N(CH3)3(a) → CH3N(CH2)CH3(a) + H(a) on the Mo(110) facet by r2SCAN+rVV10//rev-vdW-DF2 (remark: not checked against measurements) -> reaction energy for separately adsorbed reactants and products -0.84 eV
the reaction CHCHC(O)CHCCHC* → CCHC(O)CHCCHC* + H* on Ru(0001) by RPBE//rev-vdW-DF2 (remark: not checked against measurements) -> reaction energy for separately adsorbed reactants and products -0.33 eV
amorphous SiO2 with 4.1×10¹⁴ OH/cm², reaction MoF6 → MoF5* + F* at a full inhibitor layer of trimethoxy(propyl)silane (bound by Si(nPr)(OMe)3 + H* → SiC5H13O2* + CH4O; 2.8 per nm²), supercell area of 1.45 nm² by r2SCAN+rVV10 (remark: not checked against measurements; includes a rearrangement of the surface; one patch of a glass that a learned potential made; the slab has a lower form) -> energy change of reaction from isolated reactants to adsorbed products -0.07 eV